Calculated properties

## ilmenite-type CoO₃Ti, (0001) surface
r²SCAN results
E_vac − E_VBM: 4.55 eV

## F₄O₃P₂ [Cmcm], (401) surface
r2SCAN+rVV10 results
E_vac − E_VBM: 8.64 eV